Simulation summary

DFT-r2SCAN run on orthorhombic ScTi2 in Pmmn, orthorhombic finished: magnetic moment per atom = 0.1 μB per atom
DFT-r2SCAN run on tetragonal LaZrGe in I4/mmm, tetragonal finished: magnetic moment per atom = 0.5 μB per atom
DFT-r2SCAN run on Ce2PaO6 in Immm finished: magnetic moment per atom = 0.1 μB per atom
r2SCAN+U run on AgCuF4 in I4/mcm finished: magnetic moment per atom = 0.0 μB per atom